ordered K0.5Na0.5FeBr4 [P-3, No. 147]; r²SCAN+U+rVV10; highest spin moment in any atom-centred sphere 3.89 Bohr magnetons
Bi2MnTiO6 [R3, No. 146]; r²SCAN+U; highest spin moment in any atom-centred sphere 4.13 Bohr magnetons